Computed values

At the RPBE//rev-vdW-DF2 level, the reaction N2H4* → 2 NH2* on Ru(10-15) precovered with 1.2 chd per nm² (1.69 nm² cell, chd: 1,3-cyclohexadiene) (remark: the clean surface's cell may differ in width) shows a difference in gas-referenced transition-state energy between the covered and clean surfaces (covered − clean) of 0.31 eV. According to optB88-vdW//rev-vdW-DF2, CH3CH2I* → CH2CH2I* + H* on ethylbenzene-precovered Mo(110) (1.7 molecules/nm²) (1.75 nm² cell, PhEt: ethylbenzene) (remark: the same calculation in rev-vdW-DF2 missed its lab check on clean surfaces' barriers; the layer rearranges into a higher form than its reference, and a lower one may exist; the search may have missed a lower arrangement of the layer; the clean surface's value is doubtful; the saddle is mainly another motion than the bond's breaking; a reactant or product has no intact minimum; the clean surface's cell may differ in width; further bonds break past the saddle) has a difference in gas-referenced transition-state energy between the covered and clean surfaces (covered − clean) of 0.27 eV. According to optB88-vdW//rev-vdW-DF2, the elementary step Ti(CH3CH(CH3)O)4* → Ti(CH3CH(CH3)O)3* + CH3CH(CH3)O* on an Cl-precovered (7.7 nm⁻²) Si-terminated C54-TiSi2(111) slab (1.82 nm² surface supercell) (remark: the same calculation in rev-vdW-DF2 missed its lab check on clean surfaces' barriers; the surface itself rearranges; the layer rearranges into a higher form than its reference, and a lower one may exist; may include a further rebuilding of the surface; it binds differently on the clean surface) has a difference in gas-referenced transition-state energy between the covered and clean surfaces (covered − clean) of 0.47 eV. At the r2SCAN+rVV10//rev-vdW-DF2 level, the reaction Rh(C2H4)2(Cp)* + O* → Rh(C2H4)2* + cyclo[CH(O)CHCHCHCH]* on Rh(111) precovered with 5.1 O per nm² (1.57 nm² surface supercell) (remark: the same calculation in rev-vdW-DF2 missed its lab check on clean surfaces' barriers; only an estimate, as no saddle converged; the slab's lower magnetic state isn't used; the clean surface's cell may differ in width; the clean surface's value is doubtful; it binds differently on the clean surface) shows a difference in gas-referenced transition-state energy between the covered and clean surfaces (covered − clean) of 1.52 eV. According to r2SCAN+rVV10//rev-vdW-DF2, the reaction Ir(MeCp)(cod)* → Ir(cyclo[CCH2CH2CHCHCH2CH2CH])(MeCp)* + H* on Ir(211) precovered with 7.7 O per nm² (1.82 nm² cell, cod: 1,5-cyclooctadiene) (remark: the same calculation in rev-vdW-DF2 missed its lab check on clean surfaces' barriers; it binds differently on the clean surface) has a difference in gas-referenced transition-state energy between the covered and clean surfaces (covered − clean) of 3.40 eV. According to RPBE//rev-vdW-DF2, the transfer of one chlorine atom from SiH3Cl* to the surface, leaving SiH3*, on NiSi(111) (Ni/Si-terminated, 1.7 preadsorbed CH2CHCH2/nm²) (1.16 nm² surface supercell) (remark: the clean surface was searched harder than the layer; it binds differently on the clean surface) has a difference in gas-referenced transition-state energy between the covered and clean surfaces (covered − clean) of -0.28 eV. At the r2SCAN+rVV10//rev-vdW-DF2 level, the CO2* → CO* + O* elementary reaction on Al-terminated RuAl ((100) facet) with a CO precoverage of 11.2 per nm² (1.07 nm² surface supercell) (remark: the same calculation in rev-vdW-DF2 missed its lab check on clean surfaces' barriers; the layer rearranges into a higher form than its reference, and a lower one may exist; it binds differently on the clean surface; the top lies below the separated reactants or products) shows a difference in gas-referenced transition-state energy between the covered and clean surfaces (covered − clean) of 1.15 eV. According to r2SCAN+rVV10//rev-vdW-DF2, the dissociation of adsorbed TaF5 into adsorbed TaF4 and F on the I-covered, Si-terminated TaSi2(10-12) surface (6.5 I nm⁻²) (1.53 nm² surface supercell) (remark: the same calculation in rev-vdW-DF2 missed its lab check on clean surfaces' barriers; the search may have missed a lower arrangement of the layer; it binds differently on the clean surface) has a difference in gas-referenced transition-state energy between the covered and clean surfaces (covered − clean) of 1.48 eV. At the RPBE//rev-vdW-DF2 level, the reaction SiH3N(CH3)2* → SiH2N(CH3)2* + H* on Co/Si-terminated CoSi(100) precovered with 3.2 Me-amd per nm² (1.56 nm² cell, Me-amd: N,N'-dimethylacetamidinate) (remark: the layer has a lower arrangement that the search missed; the clean surface's cell may differ in width) shows a difference in gas-referenced transition-state energy between the covered and clean surfaces (covered − clean) of 2.31 eV.